{"compound": "triclinic K2BaCd2Te4", "space_group": "No. 2", "system": "substitutional Hg impurity at the Cd site (HgCd), 1/6 substitution", "method": "HSE", "remark": "doubtful: it includes the strain energy of another functional's geometry", "substitution energy [eV]": 0.6}
{"compound": "hexagonal MgNi", "space_group": "No. 194", "method": "LDA", "density of states within about 0.4 eV of the Fermi energy [states/eV per atom]": 0.728}